Simulation summary

SiO2 (amorphous, 4.1 surface OH per nm²), surface O atom (bonded to Si, and to Sn of the adsorbate; 0.2 Å below the adsorbate-free surface's top heavy atom; one of 2 alike) beside the adsorbed product of the step O-H* + O-Sn(NMe2)3* → (O)2Sn(NMe2)2* + HNMe2 (earlier: Sn(NMe2)4 binds at O-H and loses NMe2 as HNMe2), at a coverage of 0.69/nm²; r²SCAN ΔSCF on r²SCAN+rVV10 geometries (remark: its lab check passed, but had no case like this; one small patch, and a learned potential made the glass; the surface is metastable, as it has a lower form; the product may have lower forms); O 1s XPS binding energy referred to the vacuum level of the surface before adsorption and calibrated to a single measured peak: 537.44 eV; O 1s BE shift from the substrate signal: -0.77 eV; initial-state O 1s chemical shift referenced to the substrate signal: -0.24 eV; O 1s XPS shift due to final-state effects, measured from the substrate's own peak: -0.53 eV